{"compound": "Cl at the Σ13 (320)[001] symmetric tilt grain boundary in fcc Cu", "system": "1.45 solute atoms per nm²", "method": "RPBE", "remark": "the same calculation in r2SCAN missed its lab check", "energy change on moving the solute from its most stable bulk Cu site to the most stable segregation site (negative if bound) [eV]": -0.85}